mercury (space group No. 221) by r2SCAN -> energy of formation 0.0 eV per atom
Hf3Mn2Ga6 (space group Pmmn) by r2SCAN -> energy of formation -0.5 eV per atom
VNi15Sn4 (space group P4/mmm) by r2SCAN -> volume 12 Å³ per atom
magnesium cyanamide (space group No. 122) by derived from HSE06, and from the study of self-trapping (r2SCAN+rVV10, with the carrier's self-interaction removed), with any spin-orbit correction -> calculated band gap, with any spin-orbit shift, less the depth of the self-trapped hole's level 3.98 eV